Calculated properties

- yttrium scandium indium nitride Y2ScInN4 (space group P4mm), biaxially strained by -1% in the (001) plane: PET-MAD-S 1.6 (machine-learned potential) cell volume per atom 13.2 Å^3/atom
- CaScZn4 intermetallic (space group Pmmm): PET-MAD-S 1.6 (machine-learned potential) Voigt–Reuss–Hill shear modulus 35.22 GPa, Hill-averaged Young's modulus 88.37 GPa, Voigt-Reuss-Hill Poisson ratio ν_VRH 0.255, longitudinal wave speed cL in a polycrystal 4.569 km/s, transverse sound velocity vt of the polycrystalline aggregate 2.622 km/s, θD from elastic constants 326.5 K